{"formula": "uncovered (111) face of iridium", "case": "band of the Mo-Cl stretch of Cl bonded to Mo (one mode per cell) at the reacting site after the step MoO2Cl2 → MoO2Cl* + Cl*, 1.0 nm² per periodic cell", "xc": "PBEsol", "remark": "the product may have lower forms", "average bond length for the stretching mode [Å]": 2.246}
{"formula": "α-cristobalite SiO2(101) with a single-silanol density of 4.9 nm⁻²", "case": "band of the O-H stretch of hydrogen-bonded OH bonded to Si (the higher in wavenumber of 2 such; one mode per cell) at the reacting site after the step O-H* + Mo(NMe2)4 → O-Mo(NMe2)3* + HNMe2, 1.6 nm² per periodic cell", "xc": "rev-vdW-DF2", "remark": "the product may have lower forms", "average bond length for the stretching mode [Å]": 0.990}
{"formula": "hydroxylated monoclinic HfO2(-111) slab carrying 2.3 bridging and 2.3 terminal OH groups per square nanometer", "case": "band of the O-H stretch of hydrogen-bonded OH bonded to two Hf (3 modes per cell) at the reacting site before the step O-H* + TaCl5 → O-TaCl4* + HCl, 1.3 nm² per periodic cell", "xc": "r2SCAN+rVV10", "average bond length for the stretching mode [Å]": 0.997, "axial component of the bond's Cartesian interatomic force constant [eV/Å²]": 34.0, "H-bond length d(H···O) [Å]": 1.73}
{"formula": "a-Si3N4 surface model with NH2 and NH terminations (areal densities of 4.3 and 4.3 nm⁻², respectively)", "case": "band of the antisymmetric N-H stretch of NH2 bonded to Si (the lower in wavenumber of 2 such; one mode per cell) at the reacting site before the step N-H* + SiMe3(NMe2) → N-SiMe3* + HNMe2, 1.2 nm² per periodic cell", "xc": "r2SCAN+rVV10", "remark": "one small patch, and a learned potential made the glass", "average bond length for the stretching mode [Å]": 1.015, "axial component of the bond's Cartesian interatomic force constant [eV/Å²]": 40.8}